Simulation summary

sulvanite-type Cu3TaS4 | r2SCAN | calculated Kane energy at the minimum direct band gap 0.02 eV
ordered In0.2Al0.8Sb in Imm2, #44 | r2SCAN+rVV10 | calculated Kane energy at the minimum direct band gap 0.08 eV | calculated blueshift of the optical absorption onset from the electronic band gap 0.42 eV
Cs2BaO2 in Pbcn | r2SCAN+rVV10 | calculated Kane energy at the minimum direct band gap 0.00 eV
KCuZrS3 in Cmcm, #63 | r2SCAN+rVV10 | calculated Kane energy at the minimum direct band gap 0.15 eV
SeO2 in P42/mbc, gap: HSE06, wavelength: 589, thickness: 500 | r2SCAN+rVV10 | calculated Kane energy at the minimum direct band gap 1.38 eV
LiMg2TcN4 in Pnma, #62 | r2SCAN | calculated Kane energy at the minimum direct band gap 0.19 eV
MgTiCl6 in R-3, #148 | r2SCAN+rVV10 | calculated Kane energy at the minimum direct band gap 0.49 eV
vacancy-ordered double perovskite Cs2SnCl6 in Fm-3m | r2SCAN+rVV10 | calculated Kane energy at the minimum direct band gap 0.00 eV
Li4CaSn4Te7 in P21/m, #11 | r2SCAN+rVV10 | calculated Kane energy at the minimum direct band gap 0.28 eV
wurtzite InP in P63mc, #186 | r2SCAN+rVV10 | calculated Kane energy at the minimum direct band gap 8.22 eV
HfGeTe2Se in P21/m, #11, gap: G0W0, wavelength: 1064, thickness: 500 | r2SCAN+rVV10 | calculated Kane energy at the minimum direct band gap 0.10 eV
Ge5H2I2 in P-3m1, #164 | r2SCAN+D4 | calculated Kane energy at the minimum direct band gap 0.00 eV | calculated blueshift of the optical absorption onset from the electronic band gap 0.41 eV
AgI2 in P21/c, #14 | r2SCAN+rVV10 | calculated Kane energy at the minimum direct band gap 0.01 eV
Na2AuSb in Cmcm, #63 | r2SCAN+rVV10 | calculated Kane energy at the minimum direct band gap 0.82 eV
NaIn3Se3 in Pnnm | r2SCAN+rVV10 | calculated Kane energy at the minimum direct band gap 0.00 eV
SnO in Cmcm, #63, gap: HSE06, wavelength: 589, thickness: 500 | r2SCAN+rVV10 | calculated Kane energy at the minimum direct band gap 0.11 eV
HgIn2Se2 in P-3m1, #164 | r2SCAN+rVV10 | calculated Kane energy at the minimum direct band gap 3.79 eV
LuAl3O6 in R3 | r2SCAN | calculated Kane energy at the minimum direct band gap 2.74 eV
Sr6Si2NH in I4/m, #87, gap: HSE06, wavelength: 589, thickness: 500 | r2SCAN | calculated Kane energy at the minimum direct band gap 2.95 eV
AsTeI in R3m, #160 | r2SCAN+rVV10 | calculated Kane energy at the minimum direct band gap 2.07 eV
Ba2PdO3 in Immm, #71 | r2SCAN | calculated Kane energy at the minimum direct band gap 0.00 eV | calculated blueshift of the optical absorption onset from the electronic band gap 1.59 eV
rhombohedral BaTiO3, gap: G0W0, wavelength: 589, thickness: 500 | r2SCAN+rVV10 | calculated Kane energy at the minimum direct band gap 0.26 eV
Ba3TiS5 in Pnma, #62 | r2SCAN+rVV10 | calculated Kane energy at the minimum direct band gap 0.00 eV
Cs4ZrTe3Se in Pnma, gap: HSE06, wavelength: 589, thickness: 500 | r2SCAN+rVV10 | calculated Kane energy at the minimum direct band gap 0.38 eV
Sr3Al2O5Te in P213, #198 | r2SCAN | calculated Kane energy at the minimum direct band gap 0.00 eV
monoclinic GaAlO3 in C2/m, #12 | r2SCAN | calculated Kane energy at the minimum direct band gap 2.69 eV
Ag3SCl in R3, #146 | r2SCAN+rVV10 | calculated Kane energy at the minimum direct band gap 1.23 eV | calculated blueshift of the optical absorption onset from the electronic band gap 0.24 eV
Rb2Ni3S4 in Fmmm, #69 | r2SCAN+rVV10 | calculated Kane energy at the minimum direct band gap 0.02 eV
calcite-type AlBO3 in R-3c, #167 | r2SCAN | calculated Kane energy at the minimum direct band gap 0.20 eV